First-principles data

Formula & Space group & Functional & Remark & Highest-frequency Γ mode without LO–TO splitting [cm-1] \\
\hline
TaNbC & P3m1, No. 156 & DFT-PBE & without LO-TO splitting & 630 \\
Ru$_6$Ir & P-3m1, No. 164 & SevenNet-0 (machine-learned potential) & without LO-TO splitting & 244 \\